According to r2SCAN, intermetallic AgCu2In (#187) has a ρλ figure of merit for c-axis transport of 10.89 10⁻¹⁶ Ω m².